* BiIn₂Sb (#99): HSEsol density of states within about 0.4 eV of the Fermi level 0.258 states/eV per atom, highest zone-centre vibration of the computed cell 146.6 cm⁻¹
* Hf2TiCoV4Ge4 (Amm2), at 10 GPa: HSE06 hybrid DFT density of states within about 0.4 eV of the Fermi level 0.453 states/eV per atom
* N₃W₂Zr (#155): r2SCAN meta-GGA density of states within about 0.4 eV of the Fermi level 0.354 states/eV per atom
* AsCs₄I (#166): DFT (PBEsol) (remark: doubtful: it relaxed to a cell whose proportions differ from the given one's by over 8%) density of states within about 0.4 eV of the Fermi level 0.624 states/eV per atom
* Al₆Pt₄RhRu (#139): HSE06 hybrid DFT density of states within about 0.4 eV of the Fermi level 0.206 states/eV per atom
* IrLa₂ (#58): DFT (PBEsol) density of states within about 0.4 eV of the Fermi level 0.919 states/eV per atom, Drude plasma energy (mean over directions) 2.986 eV, resistivity times mean free path, ρλ (mean over directions) 21.76 10⁻¹⁶ Ω m²
* Au₃Ca₆Pd₂Sb (#71): HSE06 hybrid DFT density of states within about 0.4 eV of the Fermi level 0.352 states/eV per atom, shear modulus (Hill average) 20.41 GPa, Young's modulus (Hill average) 53.60 GPa, highest zone-centre vibration of the computed cell 209.8 cm⁻¹, energy of mixing from Ca2PdAu and Ca2SbAu in the Fm-3m structure 22.58 meV/atom, Poisson's ratio (Hill average) 0.313
* RuSn₂ (#140): HSE06 hybrid DFT density of states within about 0.4 eV of the Fermi level 0.439 states/eV per atom, highest zone-centre vibration of the computed cell 240.3 cm⁻¹